Computed values

compound  case  functional  remark  O 1s binding energy shift without final-state effects, relative to the O average in the defect-free film [eV]
InGaZnO$_4$ in the amorphous phase  O atom (neighbours Ga at 1.92 Å (which has 5 O), Zn at 1.97 Å (4 O), Zn at 2.06 Å (5 O), In at 2.18 Å (5 O)), pristine structure from quench run 8  r²SCAN  not checked against measurements; a learned potential made the glass  0.16